In-Ga-Zn oxide (amorphous, 2:1:1 metal atomic ratio), O atom (bonded to 2 In and 2 Zn; 3.29 Å from the defect) at interstitial H (charge +1; as a hydroxyl; nearest metals Zn at 2.6 Å, In at 2.6 Å, In at 2.6 Å, Zn at 3.0 Å and Ga at 3.0 Å) by r2SCAN (remark: not checked against measurements; a learned potential made the glass; without the cell's charged background, about 0.2 eV higher per unit of positive charge; with the core hole its sign may differ) -> O 1s binding energy shift in the initial-state approximation, relative to the O mean in the pristine film 0.71 eV, initial-state ΔBE(O 1s) vs. the same atom without the defect 0.12 eV
non-crystalline InGaZnO4, O atom (bonded to 1 Ga and 3 Zn; 3.55 Å from the defect) at an O vacancy holding two H (charge +2; as one H on metal and a hydroxyl; the missing O was bonded to 3 In and 1 Ga; nearest metals In at 2.1 Å, In at 2.2 Å, Ga at 2.3 Å, In at 2.4 Å and Ga at 3.4 Å) by r2SCAN (remark: not checked against measurements; a learned potential made the glass; without the cell's charged background, about 0.2 eV higher per unit of positive charge; with the core hole its sign may differ) -> O 1s binding energy shift in the initial-state approximation, relative to the O mean in the pristine film 0.34 eV, initial-state ΔBE(O 1s) vs. the same atom without the defect 0.17 eV